First-principles data

formula, space group, case, method, remark, surface energy γ [J m⁻²], lab value
hexagonal TaNiCu intermetallic, P-6m2, "(11-20) facet, 4.1 Å film", EAM (force field), -, 1.66, -
tetragonal lithium oxide Li₂O, P4₂/mnm, "(001) facet, 10.7 Å film", r2SCAN, -, 1.30, -
quartz (SiO₂), P3₂21, "(0001) facet, 5.5 Å film", r2SCAN, -, 2.58, "SiO2 (quartz, P3121): mean surface energy 0.78 J/m² (powder)"
Sc4BBr3Cl2, C2/m, "(010) surface, 5.4 Å film", HSE06, doubtful: it includes the strain energy of another functional's geometry, 0.91, -
monoclinic barium gallium silicide Ba₃Ga₂Si₄, C2/m, "(110) facet, 7.9 Å film", PET-OMat-S (machine-learned potential), -, 0.54, -
trigonal CoPt intermetallic, P-3m1, "(10-10) facet, 6.9 Å film", MACE-MPA-0 (machine-learned potential), -, 1.72, -
cubic MgCu₂In intermetallic, Fm-3m, "(110) facet, 6.6 Å film", r2SCAN, -, 0.99, -
orthorhombic Nb₆Mo₅Pt intermetallic, Immm, "(001) facet, 6.8 Å film", HSE12, doubtful: it includes the strain energy of another functional's geometry, 3.42, -